Computed values

r²SCAN+U predicts that La2Cu2O5 in C2/m, no. 12 has an oxygen 2p occupation number per atom of 4.9 and an occupied O 2p band center relative to the valence band maximum of -2.19 eV.
r2SCAN gives CeAuIn in P-62m an indium 5s occupation number per atom of 1.2, an In 5s-band center vs. E_F (occupied states) of -5.65 eV, an indium 5p occupation number per atom of 2.2 and an In 5p-band center vs. E_F (occupied states) of -2.44 eV.
r2SCAN gives ruthenium-99 Mössbauer spectra of V3MnRu4 in R-3m, no. 166 a mean IS (vs. metallic Ru) of 0.02 mm/s.
r2SCAN predicts that ordered ZrAgGe0.5Si0.5As in P-4m2, no. 115 has an interband ε_2 at 0.5 eV of 27, an interband ε_2 at 0.75 eV of 22, an interband ε_2 at 1 eV of 23, an interband ε_2 at 1.25 eV of 22, an interband ε_2 at 1.5 eV of 23 and an interband ε_2 at 2 eV of 20.
r2SCAN predicts that ScCuAu in I4mm, no. 107 has an ε_1 at 633 nm of 8.6 and an ε″(633 nm) of 14.
r2SCAN predicts that ilmenite-type NaNbO3 has a shortest Nb–O distance of 1.89 Å and a shortest Na–O distance of 2.35 Å.
r²SCAN+rVV10 gives C4H4BrKN2O3 in P21/c, no. 14 an average electron effective mass of 7.20 m₀.
r²SCAN+U predicts that YCrNpO6 in P-31c, no. 163 has a total magnetic moment per atom of 0.44 μ_B/atom.
r²SCAN+rVV10 predicts that Sr4SBr6 in P42/nmc, no. 137 has an in-plane (ab) electron effective mass of 0.38 m₀ and a conduction-band effective mass along c of 0.34 m₀.
r2SCAN predicts that HfZr2PdCu2Al3 in Amm2 has a Hf-site V_zz of -18.1 ×10²¹ V/m², a η of the EFG at Hf of 0.29, a magnitude of the Hf quadrupole coupling constant of 1471 MHz, a highest-frequency Hf NQR line of 313 MHz, a Zr-site V_zz of -7.35 ×10²¹ V/m² and a η of the EFG at Zr of 0.44.
r2SCAN gives SrAgGa6 in P4/mmm, no. 123 an average net Bader charge per Sr atom of 1.38 e, an average net Bader charge per Ag atom of -0.57 e and an average net Bader charge per Ga atom of -0.14 e.
r2SCAN gives Ni5Si in Amm2, no. 38 a formation energy from the elements of -0.18 eV atom⁻¹.
r2SCAN gives BaGe in I41/amd a barium 5p occupation number per atom of 6.0, a Ba 5p-band center vs. E_F (occupied states) of -13.97 eV, a germanium 4s occupation number per atom of 1.7, a Ge 4s-band center vs. E_F (occupied states) of -7.86 eV, a germanium 4p occupation number per atom of 3.5 and a Ge 4p-band center vs. E_F (occupied states) of -1.74 eV.
r2SCAN predicts that CuNiPdSe4 in Imma has a spontaneous magnetization of 0.082 T and a Fermi-level spin polarization of 47 %.
HSE06 gives Sr2NiCoO6 in I4/mmm a calculated spin-resolved band gap (one channel) of 1.99 eV.
r2SCAN predicts that BaSn4 in I4/mmm, no. 139 has a density of states at the Fermi level of 0.43 per eV per atom.
r2SCAN predicts that Ba3CaPdO6 in R-3c, no. 167 has a Ba-site V_zz of -12.3 ×10²¹ V/m², a η of the EFG at Ba of 0.94, a magnitude of the Ba quadrupole coupling constant of 70.4 MHz, a highest-frequency Ba NQR line of 40.0 MHz, a Ca-site V_zz of -5.83 ×10²¹ V/m² and a η of the EFG at Ca of 0.00.
r2SCAN predicts that Zr5Ir6In in Immm, no. 71 has a Fermi-level density of states g(E_F) in the presence of SOC of 0.61 per eV per atom.
r2SCAN gives Ag2InGeS4 in I-4, no. 82 an In-site V_zz of -0.90 ×10²¹ V/m², a η of the EFG at In of 0.00, a magnitude of the In quadrupole coupling constant of 16.7 MHz, a highest-frequency In NQR line of 2.79 MHz, a Ge-site V_zz of -0.43 ×10²¹ V/m² and a η of the EFG at Ge of 0.00.
r²SCAN+U gives Ba4Mn2O7 in Cmce, no. 64 a slope of E_g versus pressure of 3.2 meV/GPa, a calculated dE_g/d ln V of -0.31 eV, a calculated direct band gap deformation potential ∂E_g,dir/∂ln V of -0.28 eV, a d(log moment)/d(log volume) of 0.20 and a bulk modulus of elasticity of 94.5 GPa.
r2SCAN predicts that full-Heusler Mn2TiSi has a density of states at the Fermi level of 0.64 per eV per atom.
r2SCAN predicts that Ti4CSb2P in P-3m1 has an average net Bader charge per Ti atom of 1.44 e, an average net Bader charge per C atom of -2.08 e, an average net Bader charge per Sb atom of -0.99 e and an average net Bader charge per P atom of -1.69 e.
r²SCAN+rVV10 gives FrRb2As in Cmcm, no. 63 a rubidium 4p occupation number per atom of 6.0, a Rb 4p-band center vs. E_F (occupied states) of -12.49 eV, an arsenic 4s occupation number per atom of 1.8, an As 4s-band center vs. E_F (occupied states) of -8.62 eV, an arsenic 4p occupation number per atom of 4.7 and an As 4p-band center vs. E_F (occupied states) of -0.49 eV.
HSE06 predicts that Fr2KBiF6 in Fm-3m, no. 225 has a calculated E_g (direct) of 6.43 eV, a calculated energy gap including spin-orbit interaction of 5.36 eV and a calculated SOC-corrected minimum direct gap of 5.47 eV.